Task: estimate the HSEsol result for an ultrathin sheet of S2 W1.
Answer: EA 3.90 eV

Q: What does PBE+D3(BJ) give for an ultrathin sheet of ordered In0.5Ga0.5Se (remark: doubtful)?
A: The EA is 4.22 eV.

Q: What does DFT-PBEsol give for a sheet of ZrSn3S8?
A: The EA is 5.91 eV.

Task: estimate the DFT-r2SCAN result for an ultrathin sheet of Bi1 Sb1 Se1 Te2 (-3% uniaxial strain along the shortest lattice vector).
Answer: EA 4.15 eV

Q: What does RPBE give for an ultrathin sheet of ordered Bi2Te1.5Se1.5 (strained +0.75% along both in-plane axes)?
A: The EA is 4.62 eV.

Q: What does PBE+D3 give for an ultrathin sheet of Bi3 S3 Sb1 Te3 (remark: doubtful)?
A: The EA is 4.66 eV.

Task: estimate the MS2 result for an ultrathin sheet of Bi2 Ge1 Te4 (remark: doubtful).
Answer: EA 4.78 eV

Q: What does DFT-PBE give for an ultrathin sheet of Ge1 Se2?
A: The EA is 4.37 eV.

Q: What does DFT-HSE06 give for an ultrathin sheet of Br6 Pb1 Ti1?
A: The EA is 4.79 eV.

Task: estimate the MS2 result for an ultrathin sheet of As.
Answer: EA 3.74 eV

Q: What does DFT-PBEsol give for a sheet of WMoO4?
A: The EA is 5.37 eV.

Task: estimate the PBEsol+SOC result for a sheet of InGaS2 (remark: doubtful).
Answer: EA 4.48 eV

Task: estimate the rev-vdW-DF2 result for a sheet of SnSSe (+2.25% uniaxial strain in its plane, at right angles to a shortest lattice vector).
Answer: EA 5.67 eV

Q: What does PBE+D4 give for an ultrathin sheet of Al1 N2 P1 (strained +0.8% along both in-plane axes)?
A: The EA is 4.28 eV.

Q: What does DFT-PBEsol give for an ultrathin sheet of Bi1 Sb1 Se3 (strained +1% along both in-plane axes)?
A: The EA is 5.16 eV.

Q: What does DFT-PBE give for an ultrathin sheet of Cl2 Co1?
A: The EA is 5.92 eV.

Q: What does WC give for an ultrathin sheet of Pb2 S5 Sc2?
A: The EA is 5.63 eV.

Task: estimate the DFT-PBE result for an ultrathin sheet of Bi1 Sb5 Te9 (+2% in-plane uniaxial strain perpendicular to the shortest lattice vector, other dimensions fixed).
Answer: EA 4.57 eV

Q: What does SCAN give for an ultrathin sheet of Bi1 In2 Sb1 Te6 (-2% uniaxial strain along the shortest lattice vector)?
A: The EA is 5.03 eV.

Task: estimate the rev-vdW-DF2 result for an ultrathin sheet of Ga1 Te1.
Answer: EA 3.98 eV

Task: estimate the WC result for an ultrathin sheet of Bi1 Cd1 Cl1 O2.
Answer: EA 3.43 eV

Task: estimate the DFT-r2SCAN result for a sheet of SnSeTe (remark: doubtful).
Answer: EA 5.58 eV

Q: What does DFT-HSE06 give for a sheet of GeSb2Se2Te2 (remark: doubtful: the step to a band edge, which was taken from another method's bands, may not hold here)?
A: The EA is 4.91 eV.

Q: What does DFT-PBE give for an ultrathin sheet of Mo3 S1 Se7 W1 (strained +1% along both in-plane axes) (remark: doubtful)?
A: The EA is 4.08 eV.

Task: estimate the DFT-HSE06 result for an ultrathin sheet of Br1 N1 Zr1 (strained -1% along both in-plane axes).
Answer: EA 4.18 eV

Task: estimate the revPBE+D3(BJ) result for an ultrathin sheet of Al1 Ga1 In2 Se6.
Answer: EA 4.19 eV

Q: What does PBE+SOC give for an ultrathin sheet of Cl6 Ge1 Zn1 (at the lattice parameters of CdGeCl6)?
A: The EA is 5.01 eV.

Task: estimate the DFT-HSE06 result for an ultrathin sheet of Hf1 S2 Se2 Sn1.
Answer: EA 6.11 eV

Task: estimate the DFT-HSE06 result for an ultrathin sheet of Ge1 S1 (remark: doubtful).
Answer: EA 3.80 eV

Q: What does DFT-PBEsol give for an ultrathin sheet of S2 Ti1 (at the lattice parameters of ZrS2)?
A: The EA is 5.74 eV.

Q: What does DFT-PBE give for a sheet of WSSe (-0.75% biaxial strain in its plane) (remark: doubtful)?
A: The EA is 3.97 eV.

Task: estimate the DFT-PBEsol result for a sheet of MoW3Se6Te2 (-1% uniaxial strain in its plane, at right angles to a shortest lattice vector) (remark: doubtful).
Answer: EA 3.45 eV